First-principles data

step in which adsorbed Al(C2H5)2 and adsorbed TaI5 react to give adsorbed Al(C2H5)2I and adsorbed TaI4 on Al-terminated Al3Ta(110) | harmonic transition-state theory on r2SCAN+rVV10//rev-vdW-DF2 (remark: the same calculation in rev-vdW-DF2 missed its lab check on barriers; a lower minimum lies just before the saddle; further bonds break past the saddle) | log10 of the forward rate constant in s⁻¹ (200 °C, per site at unit coverages): 13.0 | log10 of the forward rate constant in s⁻¹ (300 °C, per site at unit coverages): 13.1 | log10 of the forward rate constant in s⁻¹ (400 °C, per site at unit coverages): 13.1